Fe2MnNi9 (space group Cmmm), at p = 9 GPa / MEAM (force field) / volume per atom 10.8 Å³/atom
Ca2HfO6Pb (space group I4/m) / PET-OMat-S (machine-learned potential) / volume per atom 13.8 Å³/atom